Calculated properties

With r²SCAN+rVV10, we obtain for Ba2Bi2S5 (C2/m) (at 300 K) a median mean free path (MFP) of heat-conducting phonons of 11 nm, a median group velocity of heat-carrying phonons of 1.8 km/s and a median heat-carrier lifetime of 5.9 ps.

With r²SCAN+U+rVV10, we obtain for trigonal MnCr2O8 (P-3) (at T = 600 K) a median mean free path (MFP) of heat-conducting phonons of 13 nm, a median group velocity of heat-carrying phonons of 3.0 km/s and a median heat-carrier lifetime of 4.0 ps.

Calculations on KPt2S3 (R-3m) (at 300 K) with r²SCAN yield a median mean free path (MFP) of heat-conducting phonons of 38 nm, a median group velocity of heat-carrying phonons of 2.1 km/s and a median heat-carrier lifetime of 17 ps.

Calculations on cubic Si7C (P-43m) (at T = 600 K) with r²SCAN yield a median mean free path (MFP) of heat-conducting phonons of 97 nm, a median group velocity of heat-carrying phonons of 4.7 km/s and a median heat-carrier lifetime of 16 ps.

Calculations on CaMn8S16 (P-3m1) (at 600 K) with r²SCAN+rVV10 yield a median mean free path (MFP) of heat-conducting phonons of 15 nm, a median group velocity of heat-carrying phonons of 2.9 km/s and a median heat-carrier lifetime of 4.5 ps.

With r²SCAN+rVV10, we obtain for CdI2-type MgCl2 (at T = 300 K) a median mean free path (MFP) of heat-conducting phonons of 16 nm, a median group velocity of heat-carrying phonons of 3.1 km/s and a median heat-carrier lifetime of 4.4 ps.

Calculations on La2MgPtO6 (R-3) (at 300 K) with r²SCAN yield a median mean free path (MFP) of heat-conducting phonons of 1.9 nm, a median group velocity of heat-carrying phonons of 2.2 km/s and a median heat-carrier lifetime of 1.1 ps.

With r²SCAN+rVV10, we obtain for monoclinic InGa2Sb3 (Cc) (at T = 300 K) a median mean free path (MFP) of heat-conducting phonons of 340 nm, a median group velocity of heat-carrying phonons of 2.1 km/s and a median heat-carrier lifetime of 150 ps.

With r²SCAN, we obtain for monoclinic YMoN3 (C2/c) (at T = 600 K) a median mean free path (MFP) of heat-conducting phonons of 12 nm, a median group velocity of heat-carrying phonons of 3.0 km/s and a median heat-carrier lifetime of 3.8 ps.

Calculations on trigonal GaSiPS (P3m1) (at T = 300 K) with r²SCAN+rVV10 yield a median mean free path (MFP) of heat-conducting phonons of 150 nm, a median group velocity of heat-carrying phonons of 3.2 km/s and a median heat-carrier lifetime of 52 ps.

Calculations on wurtz-stannite Ag2CdSiS4 (at T = 300 K) with r²SCAN yield a median mean free path (MFP) of heat-conducting phonons of 26 nm, a median group velocity of heat-carrying phonons of 1.6 km/s and a median heat-carrier lifetime of 15 ps.

Calculations on K2CuAs (Cmcm) (at 300 K) with r²SCAN+rVV10 yield a median mean free path (MFP) of heat-conducting phonons of 12 nm, a median group velocity of heat-carrying phonons of 2.1 km/s and a median heat-carrier lifetime of 5.1 ps.

Calculations on rhombohedral Zn4SeS3 (R3m) (at T = 600 K) with r²SCAN yield a median mean free path (MFP) of heat-conducting phonons of 100 nm, a median group velocity of heat-carrying phonons of 2.6 km/s and a median heat-carrier lifetime of 37 ps.

Calculations on Ca4P2Te (I-42d) (at 600 K) with r²SCAN+rVV10 yield a median mean free path (MFP) of heat-conducting phonons of 8.2 nm, a median group velocity of heat-carrying phonons of 2.6 km/s and a median heat-carrier lifetime of 2.4 ps.

Calculations on melilite-type Pr2Be2GeO7 (at T = 300 K) with r²SCAN yield a median mean free path (MFP) of heat-conducting phonons of 97 nm, a median group velocity of heat-carrying phonons of 3.5 km/s and a median heat-carrier lifetime of 25 ps.

Calculations on monoclinic BaIn2P2 (P21/m) (at T = 300 K) with r²SCAN+rVV10 yield a median mean free path (MFP) of heat-conducting phonons of 30 nm, a median group velocity of heat-carrying phonons of 1.7 km/s and a median heat-carrier lifetime of 18 ps.

Calculations on tetragonal CsAuCl3 perovskite (at T = 300 K) with r²SCAN+rVV10 yield a median mean free path (MFP) of heat-conducting phonons of 4.7 nm, a median group velocity of heat-carrying phonons of 1.3 km/s and a median heat-carrier lifetime of 3.4 ps.

With r²SCAN, we obtain for SrRuVO6 (P3) (at 600 K) a median mean free path (MFP) of heat-conducting phonons of 9.3 nm, a median group velocity of heat-carrying phonons of 2.9 km/s and a median heat-carrier lifetime of 3.2 ps.

With r²SCAN, we obtain for cubic W7Mo (Im-3m) (at T = 300 K) a median mean free path (MFP) of heat-conducting phonons of 110 nm, a median group velocity of heat-carrying phonons of 2.6 km/s and a median heat-carrier lifetime of 49 ps.

Calculations on rhombohedral YBiMg2O6 (R3) (at T = 600 K) with r²SCAN yield a median mean free path (MFP) of heat-conducting phonons of 24 nm, a median group velocity of heat-carrying phonons of 3.2 km/s and a median heat-carrier lifetime of 6.9 ps.

Calculations on orthorhombic La3NbO7 (Pnma) (at T = 300 K) with r²SCAN yield a median mean free path (MFP) of heat-conducting phonons of 4.8 nm, a median group velocity of heat-carrying phonons of 2.5 km/s and a median heat-carrier lifetime of 2.3 ps.

Calculations on Ca3Mn2Ge3O12 garnet (I41/a) (at T = 300 K) with r²SCAN+U yield a median mean free path (MFP) of heat-conducting phonons of 33 nm, a median group velocity of heat-carrying phonons of 3.6 km/s and a median heat-carrier lifetime of 8.8 ps.

Calculations on rhombohedral Y3InO6 (R-3) (at T = 600 K) with r²SCAN yield a median mean free path (MFP) of heat-conducting phonons of 42 nm, a median group velocity of heat-carrying phonons of 3.2 km/s and a median heat-carrier lifetime of 12 ps.

Calculations on monoclinic Sr2Ag(BO3)2 (C2/m) (at T = 600 K) with r²SCAN yield a median mean free path (MFP) of heat-conducting phonons of 3.9 nm, a median group velocity of heat-carrying phonons of 2.4 km/s and a median heat-carrier lifetime of 1.5 ps.

Calculations on cubic NbIrSn (F-43m) (at T = 600 K) with r²SCAN yield a median mean free path (MFP) of heat-conducting phonons of 37 nm, a median group velocity of heat-carrying phonons of 2.5 km/s and a median heat-carrier lifetime of 12 ps.

With r²SCAN, we obtain for Mg5Se4S (Immm) (at 300 K) a median mean free path (MFP) of heat-conducting phonons of 140 nm, a median group velocity of heat-carrying phonons of 3.3 km/s and a median heat-carrier lifetime of 28 ps.

With r²SCAN+rVV10, we obtain for orthorhombic YAsS3 (Ama2) (at T = 600 K) a median mean free path (MFP) of heat-conducting phonons of 4.6 nm, a median group velocity of heat-carrying phonons of 1.9 km/s and a median heat-carrier lifetime of 2.3 ps.

Calculations on tetragonal CuFeAlO4 (P4122) (at T = 300 K) with r²SCAN+U yield a median mean free path (MFP) of heat-conducting phonons of 38 nm, a median group velocity of heat-carrying phonons of 3.7 km/s and a median heat-carrier lifetime of 9.3 ps.

With r²SCAN, we obtain for Ba4Cu3SnO9 (Pm-3n) (at 600 K) a median mean free path (MFP) of heat-conducting phonons of 11 nm, a median group velocity of heat-carrying phonons of 2.7 km/s and a median heat-carrier lifetime of 3.2 ps.

With r²SCAN+U, we obtain for orthorhombic YCrO3 (Pnma) (at T = 600 K) a median mean free path (MFP) of heat-conducting phonons of 27 nm, a median group velocity of heat-carrying phonons of 3.8 km/s and a median heat-carrier lifetime of 5.9 ps.

With r²SCAN, we obtain for Ca2ZnP2 (Cmc21) (at 600 K) a median mean free path (MFP) of heat-conducting phonons of 14 nm, a median group velocity of heat-carrying phonons of 3.0 km/s and a median heat-carrier lifetime of 3.6 ps.

With r²SCAN, we obtain for orthorhombic Ca2PbO4 (Pbam) (at T = 300 K) a median mean free path (MFP) of heat-conducting phonons of 32 nm, a median group velocity of heat-carrying phonons of 2.8 km/s and a median heat-carrier lifetime of 10 ps.